With detailed balance with unit sticking on optB88-vdW//rev-vdW-DF2, we obtain for AlH₂I on Al-terminated NiAl(100) (remark: the same calculation in rev-vdW-DF2 missed its lab check on binding energies) a base-10 logarithm of the desorption rate constant in s⁻¹ at 200 °C of -11.8, a base-10 logarithm of the desorption rate constant in s⁻¹ at 300 °C of -6.7 and a base-10 logarithm of the desorption rate constant in s⁻¹ at 400 °C of -3.2.

With detailed balance with unit sticking on optB88-vdW//rev-vdW-DF2, we obtain for CH₃CH₂CH₂CH₃ on Al-terminated Ni₂Al₃(101̄1) (remark: the same calculation in rev-vdW-DF2 missed its lab check on binding energies) a base-10 logarithm of the desorption rate constant in s⁻¹ at 200 °C of 10.5, a base-10 logarithm of the desorption rate constant in s⁻¹ at 300 °C of 11.3 and a base-10 logarithm of the desorption rate constant in s⁻¹ at 400 °C of 11.7.

With detailed balance with unit sticking on optB88-vdW//rev-vdW-DF2, we obtain for MoO2Br adsorbed on Mo/Si-terminated tetragonal MoSi2(110) (remark: the same calculation in rev-vdW-DF2 missed its lab check on binding energies) a base-10 logarithm of the desorption rate constant in s⁻¹ at 200 °C of -29.6, a base-10 logarithm of the desorption rate constant in s⁻¹ at 300 °C of -21.2 and a base-10 logarithm of the desorption rate constant in s⁻¹ at 400 °C of -15.4.

With detailed balance with unit sticking on RPBE//rev-vdW-DF2, we obtain for AlH2(Me-amd) adsorbed on Ru(0001) (Me-amd: N,N'-dimethylacetamidinate) (remark: the same calculation in rev-vdW-DF2 missed its lab check on binding energies; some starts fell apart, so it may be short-lived) a base-10 logarithm of the desorption rate constant in s⁻¹ at 400 °C of -2.2.

With detailed balance with unit sticking on r2SCAN+rVV10//rev-vdW-DF2, we obtain for Co(acac)3 adsorbed on Co/Si-terminated CoSi2(110) (acac: acetylacetonate) (remark: the same calculation in rev-vdW-DF2 missed its lab check on binding energies) a base-10 logarithm of the desorption rate constant in s⁻¹ at 200 °C of -4.2, a base-10 logarithm of the desorption rate constant in s⁻¹ at 300 °C of 0.5 and a base-10 logarithm of the desorption rate constant in s⁻¹ at 400 °C of 3.8.

With detailed balance with unit sticking on r2SCAN+rVV10//rev-vdW-DF2, we obtain for SiF₄ on Si-terminated Mo₅Si₃(110) (remark: the same calculation in rev-vdW-DF2 missed its lab check on binding energies) a base-10 logarithm of the desorption rate constant in s⁻¹ at 200 °C of 12.4, a base-10 logarithm of the desorption rate constant in s⁻¹ at 300 °C of 12.7 and a base-10 logarithm of the desorption rate constant in s⁻¹ at 400 °C of 12.9.

Calculations on AlH₂F adsorbed on Al-terminated D023-ZrAl₃(110) with detailed balance with unit sticking on RPBE//rev-vdW-DF2 (remark: the same calculation in rev-vdW-DF2 missed its lab check on binding energies) yield a base-10 logarithm of the desorption rate constant in s⁻¹ at 200 °C of 0.7, a base-10 logarithm of the desorption rate constant in s⁻¹ at 300 °C of 3.5 and a base-10 logarithm of the desorption rate constant in s⁻¹ at 400 °C of 5.4.

With detailed balance with unit sticking on RPBE//rev-vdW-DF2, we obtain for Rh(100) with adsorbed CH₂CHCHCH₂ (remark: the same calculation in rev-vdW-DF2 missed its lab check on binding energies) a base-10 logarithm of the desorption rate constant in s⁻¹ at 200 °C of 3.5, a base-10 logarithm of the desorption rate constant in s⁻¹ at 300 °C of 6.0 and a base-10 logarithm of the desorption rate constant in s⁻¹ at 400 °C of 7.7.

Calculations on NiCl2 adsorbed on Ni(111) with detailed balance with unit sticking on optB88-vdW//rev-vdW-DF2 (remark: the same calculation in rev-vdW-DF2 missed its lab check on binding energies) yield a base-10 logarithm of the desorption rate constant in s⁻¹ at 200 °C of -16.1, a base-10 logarithm of the desorption rate constant in s⁻¹ at 300 °C of -10.4 and a base-10 logarithm of the desorption rate constant in s⁻¹ at 400 °C of -6.5.

With detailed balance with unit sticking on optB88-vdW//rev-vdW-DF2, we obtain for Al(acac)Cl2 adsorbed on Al/Cu-terminated θ-CuAl2(101) (acac: acetylacetonate) (remark: the same calculation in rev-vdW-DF2 missed its lab check on binding energies; some starts fell apart, so it may be short-lived) a base-10 logarithm of the desorption rate constant in s⁻¹ at 200 °C of 6.4, a base-10 logarithm of the desorption rate constant in s⁻¹ at 300 °C of 8.7 and a base-10 logarithm of the desorption rate constant in s⁻¹ at 400 °C of 10.2.

With detailed balance with unit sticking on RPBE//rev-vdW-DF2, we obtain for O₂ on the Si/Ti-terminated C54 TiSi₂(131) surface (a < b < c setting) (remark: the same calculation in rev-vdW-DF2 missed its lab check on binding energies; some starts fell apart, so it may be short-lived) a base-10 logarithm of the desorption rate constant in s⁻¹ at 200 °C of -9.5, a base-10 logarithm of the desorption rate constant in s⁻¹ at 300 °C of -5.0 and a base-10 logarithm of the desorption rate constant in s⁻¹ at 400 °C of -1.8.

With detailed balance with unit sticking on optB88-vdW//rev-vdW-DF2, we obtain for SiHCl3 adsorbed on Si-terminated ZrSi2(021) (axes c < a < b) (remark: the same calculation in rev-vdW-DF2 missed its lab check on binding energies) a base-10 logarithm of the desorption rate constant in s⁻¹ at 200 °C of 11.4, a base-10 logarithm of the desorption rate constant in s⁻¹ at 300 °C of 12.1 and a base-10 logarithm of the desorption rate constant in s⁻¹ at 400 °C of 12.6.

Calculations on cyclo[CH2CH2CH2CH2CH2CH2CHCH] adsorbed on Ir(100) with detailed balance with unit sticking on r2SCAN+rVV10//rev-vdW-DF2 (remark: the same calculation in rev-vdW-DF2 missed its lab check on binding energies) yield a base-10 logarithm of the desorption rate constant in s⁻¹ at 200 °C of -6.9, a base-10 logarithm of the desorption rate constant in s⁻¹ at 300 °C of -2.6 and a base-10 logarithm of the desorption rate constant in s⁻¹ at 400 °C of 0.5.

Calculations on CH2CNH adsorbed on Al/Cu-terminated η2-CuAl(001) (axes b < c < a) with detailed balance with unit sticking on optB88-vdW//rev-vdW-DF2 (remark: the same calculation in rev-vdW-DF2 missed its lab check on binding energies) yield a base-10 logarithm of the desorption rate constant in s⁻¹ at 200 °C of -11.6, a base-10 logarithm of the desorption rate constant in s⁻¹ at 300 °C of -6.4 and a base-10 logarithm of the desorption rate constant in s⁻¹ at 400 °C of -2.7.

Calculations on HfCp2Cl2 adsorbed on Hf/N-terminated HfN(100) with detailed balance with unit sticking on RPBE//rev-vdW-DF2 (remark: the same calculation in rev-vdW-DF2 missed its lab check on binding energies) yield a base-10 logarithm of the desorption rate constant in s⁻¹ at 200 °C of 11.3, a base-10 logarithm of the desorption rate constant in s⁻¹ at 300 °C of 12.3 and a base-10 logarithm of the desorption rate constant in s⁻¹ at 400 °C of 13.0.